Computed values

Compound & Space group & System & Method & Remark & Result \\
\hline
bare monoclinic ZrO2(-111) & - & etch step CH2F2(g) → CH2F (on 1 O) + F (on 1 Zr) (CH2F2 breaking its C-F bond), 1.33 nm² cell & HSE06-D3(BJ)//r2SCAN+rVV10 & not checked against measurements & activation barrier (from the adsorbed state) 1.56 eV; transition-state energy (relative to the separated reactants) 0.86 eV; reverse barrier 2.97 eV; overall barrier (largest rise from any state to a later one) 1.56 eV \\
gas-phase dissociation AlCl2(NHtBu)⁻ → AlCl2 + NHtBu⁻ & - & - & ωB97M-V//ωB97X-D3(BJ) & not checked against measurements & dissociation energy at 0 K 4.21 eV \\
amorphous InGaZnO4 & - & In atom (with a share of the trapped electrons; neighbours O at 2.08, 2.21, 2.29 and 2.58 Å; nearest metal Ga at 2.59 Å; 3.55 Å from the defect) at interstitial H (charge -1; as a hydroxyl; nearest metals Zn at 2.4 Å, Zn at 2.5 Å, Ga at 2.5 Å, Ga at 2.5 Å and In at 2.8 Å) & DFT-r2SCAN & not checked against measurements; a learned potential made the glass; metals trap two of the electrons, and in HSE06 such forms are almost never as stable as charge +1; without the cell's charged background, about 0.2 eV higher per unit of positive charge; with the core hole its sign may differ & initial-state In 1s binding-energy shift (relative to its element's mean in the defect-free film) 0.41 eV; initial-state In 1s binding-energy shift (relative to the same atom without the defect) 0.46 eV \\
bare W(110) surface & - & reaction HfCpCl3 → Hf(C5H5)Cl2* + Cl* (HfCpCl3 = trichloro(cyclopentadienyl)hafnium) at a full inhibitor layer of acetic acid (bound by AcOH → C2H3O2* + ½ H2; 7.4 per nm²), 1.48 nm² surface unit cell & r2SCAN+rVV10 & not checked against measurements; the inhibitors move aside, over an unknown barrier & transition-state energy (relative to the separated reactants) 1.90 eV; activation barrier (from the adsorbed state) 2.49 eV; reaction energy (from the separated reactants to the adsorbed products) 1.09 eV \\
bare Ru(0001) surface & - & bis(ethylcyclopentadienyl)ruthenium adsorbed on a full inhibitor layer of 3-hexyne (bound by hexyne → C6H9* + ½ H2; 3.2 per nm²), 1.57 nm² surface unit cell & rev-vdW-DF2//r2SCAN+rVV10 & not checked against measurements & molecular adsorption energy (negative if bound) -0.66 eV \\
3C-silicon carbide & - & migration of the titanium interstitial, path: the lowest for long-range travel, charge +4 & DFT-PBEsol & not checked against measurements & lowest principal value of the saddle's elastic dipole less the ground state's orientation average (positive if it expands the crystal) -15.7 eV; middle principal value of the saddle's elastic dipole less the ground state's orientation average (positive if it expands the crystal) 8.9 eV; highest principal value of the saddle's elastic dipole less the ground state's orientation average (positive if it expands the crystal) 8.9 eV \\
bixbyite In2O3 & Ia-3 & vacancy of In next to interstitial H, charge -2, C1 symmetry, local vibrational mode: the highest of 3, mainly a stretch of O-H & DFT-r2SCAN & rough, as the stretch pulls hard on its neighbours & isotope shift of the harmonic wavenumber (D in place of the defect's H) -897.3 cm-1; harmonic H/D wavenumber ratio (D in place of the defect's H) 1.372; isotope shift of the harmonic wavenumber (¹⁸O in place of ¹⁶O at an O 0.99 Å from the defect's H) -11.2 cm-1 \\
OH-terminated SiO$_{2}$(101) (α-cristobalite, single silanols, 4.9 OH nm⁻²) & - & etch step (*O)3Hf(OH) + HCl(g) → (*O)3HfCl + H2O(g) (HCl replacing OH; Hf in place of the reacting Si atom), 1.63 nm² supercell & HSE06-D3(BJ)//r2SCAN+rVV10 & not checked against measurements; a lower adsorbed state, with the proton already passed, may exist & adsorption energy before reaction (negative if bound) -0.53 eV \\
gas-phase dissociative electron attachment e⁻ + TiCp(OH)2 → Ti(OH)2 + Cp⁻ & - & - & r2SCAN-D4//ωB97X-D3(BJ) & not checked against measurements & thermochemical threshold energy at 0 K 2.31 eV \\
amorphous In-Zn oxide (In:Zn = 1:1) & - & In atom (bonded to 5 O; 2.86 Å from the defect) at interstitial H (charge -1; as a hydroxyl; nearest metals In at 2.7 Å, In at 2.7 Å, In at 2.9 Å, In at 3.1 Å and Zn at 3.1 Å) & HSE06 on r2SCAN geometries & such values missed their lab check, which had only other elements; a learned potential made the glass; it may ionize in a larger cell; metals trap two of the electrons, and in HSE06 such forms are almost never as stable as charge +1; includes a lasting rearrangement of the glass; the sign means little, as η is near 1 & quadrupole coupling C_Q of ¹¹⁵In 137 MHz \\
2H-WS2 & P63/mmc & C on S's site next to a vacancy of W, 2H polytype, at the measured lattice, charge 0, atom: S with 1 C at 1.80 Å and 2 W at 2.44 to 2.49 Å, 1.6 Å from the defect & PBEsol ΔSCF on r2SCAN geometries & such values missed their lab check, which had only other elements & core-level S 2p binding-energy shift (relative to the perfect crystal) 0.97 eV \\
an O vacancy near the interface of SiO2 on 4H-SiC(1-100) & - & 0.3 Å into the amorphous SiO2 from interface 2, at a site bonded to 2 Si & TASK & one site in one model; shallow levels aren't counted & stable charge across the gap of 4H-SiC 0.00 e \\
Fe(NO) + NO dissociation channel of the isolated Fe(NO)$_{2}$ molecule & - & - & PBE0-D3(BJ)//ωB97X-D3(BJ) & not checked against measurements; a ground state's spin is unsure & bond dissociation energy at 0 K 2.45 eV \\
aminated monoclinic HfO$_{2}$(001) with bridging NH$_{2}$ and OH densities of 3.8 and 3.8 nm⁻² & - & etch step *Hf + *NH2 + HCl(g) → *Hf-Cl + NH3(g) (HCl turning NH2 into NH3), surface unit cell of 1.06 nm² & r2SCAN+rVV10 & the surface is metastable, as it has a lower form & zero-point correction to the adsorption energy before reaction 0.06 eV; zero-point correction to the reaction energy (from the separated reactants to the separated products) 0.04 eV \\
HfO$_{2}$:Zr in the polar orthorhombic phase at 50% cation substitution, the dopants filling adjacent (100) cation planes in turn & - & no applied stress, Hf$_{16}$Zr$_{16}$O$_{64}$ model cell, single-domain crystal, axis convention: 1 the longest axis, 3 parallel to P on the fluorite-referenced branch & DFT-r2SCAN & not checked against measurements & elastic constant C44 92 GPa; elastic constant C55 89 GPa; elastic constant C66 130 GPa \\
amorphous HfSiO$_{4}$ network & - & reaction Hf-O + HCl → Hf-Cl + H-O of one molecule with one Hf-O bond, reaction at one typical 2.16 Å bond, where the attacked Hf has 7 O ligands and the departing O binds 1 Si and 2 Hf at 91° and 137° to that bond & r2SCAN+rVV10 & a learned potential made the glass; the attacked bond doesn't fully break & zero-point correction to the reaction energy (from the free gas and the empty glass) 0.12 eV \\
interstitial Rh in a-SiCN:H with 39 at.% H & - & q = +2, E$_{F}$ = E$_{g}$/2 above the VBM, average of the lowest-energy sites of all cells & PBEsol on r2SCAN geometries & not checked against measurements; the glass is a bond-switching model; the glass settled further in some cells & solution energy (against bulk Rh) 4.30 eV; solution energy (against a free Rh atom) -2.37 eV \\
amorphous Al$_{2}$SiO$_{5}$ network & - & reaction Al-O + HF → Al-F + H-O of one molecule with one Al-O bond, local geometry of one 1.72 Å bond selected for an energetically low transition state: target Al linked to 4 O, outgoing O to 1 Si and 1 Al at 121° relative to the reacting bond & PBE0-D3(BJ) on r2SCAN+rVV10 geometries & not checked against measurements; a learned potential made the glass; the search is unsure in glasses with a metal & energy of the molecule beside the bond before it reacts (relative to the free gas and the empty glass) -0.45 eV \\
Ti(OH)$_{4}$(H$_{2}$O)$_{2}$ + C$_{6}$H$_{5}$NO$_{2}$ = Ti(C$_{6}$H$_{4}$NO$_{2}$)(OH)$_{3}$(H$_{2}$O) + 2 H$_{2}$O (aqueous) & - & ligand, in any protonation state: picolinate & ωB97M-V/C-PCM//B3LYP-D4 with no outer waters & not checked against measurements, and ωB97M-V/SMD's mean absolute error on binding constants is 8.1 log units & log10 of the equilibrium constant at 25 °C 12.6 \\
WBr₅ on Si-terminated tetragonal WSi₂(112) & - & - & r2SCAN+rVV10//rev-vdW-DF2 & the same calculation in rev-vdW-DF2 missed its lab check & adsorption energy (negative if bound) -3.75 eV; formation energy (against W(s), HBr(g) and H2(g)) -4.75 eV \\
SiH3CH3 adsorbed on Ni/Si-terminated NiSi(111) & - & - & RPBE//rev-vdW-DF2 & the same calculation in rev-vdW-DF2 missed its lab check & adsorption energy (negative if bound) 0.15 eV; formation energy (against CH4(g), SiH4(g) and H2(g)) 0.47 eV \\
wurtzite GaN containing 16.7 at.% gadolinium relative to total cations & - & (0001) growth plane, +2% biaxial strain, disorder represented by a single quasi-random Ga$_{40}$Gd$_{8}$N$_{48}$ supercell & DFT (LDA) & not checked against measurements & static permittivity perpendicular to c (at fixed strain) 11.60; static permittivity along c (at fixed strain) 13.73 \\
reaction Ta(Cp)* → Ta(cyclo[CCHCHCHCH])* + H* on Al-terminated Al3Ta(110) & - & - & harmonic transition-state theory on rev-vdW-DF2 & this method missed its lab check on barriers & log10 of the forward rate constant in s⁻¹ (200 °C) -4.2; log10 of the forward rate constant in s⁻¹ (300 °C) -1.2; log10 of the forward rate constant in s⁻¹ (400 °C) 0.8; log10 of the backward rate constant in s⁻¹ (300 °C, per site at unit coverages) 5.2 \\
Ti on Se's site in free-standing monolayer 2H-MoSe2 & - & - & DFT-HSE06 & a lower bound, as the guest's own compounds aren't counted; not checked against measurements & formation energy when neutral (Mo-rich, with Ti from hcp Ti) 1.21 eV; formation energy when neutral (Se-rich, with Ti from hcp Ti) 2.37 eV \\